DFT results

SnSiC2 (space group R3m, #160), biaxially strained by +2.4% in the (0001) plane by DFT (PBEsol) -> unit cell dimension a 3.402 Å, lattice constant c 16.26 Å, crystallographic density Dx 5.221 g cm⁻³, average nearest-neighbour interatomic distance 1.969 Å, minimum first-shell coordination distance d_min of C 1.856 Å, longest C–X distance (X = first-shell neighbor) 2.200 Å
Nd2Co3Al5 (space group Ibam) by DFT (PBE) -> unit cell dimension a 9.942 Å, unit-cell parameter b 12.54 Å, lattice constant c 5.587 Å
GaAlAs2 (space group P1, #1) by DFT (PBEsol) -> unit cell dimension a 4.011 Å, unit-cell parameter b 6.944 Å, lattice constant c 7.724 Å, crystallographic density Dx 4.452 g cm⁻³, average nearest-neighbour interatomic distance 2.458 Å
NbW3S7Se (space group Pm, #6), -1.5% uniaxial deformation along [010] by PBE+D3(BJ) -> unit cell dimension a 5.576 Å, unit-cell parameter b 3.158 Å, lattice constant c 12.08 Å, crystallographic density Dx 7.398 g cm⁻³, average nearest-neighbour interatomic distance 2.419 Å, minimum first-shell coordination distance d_min of S 2.401 Å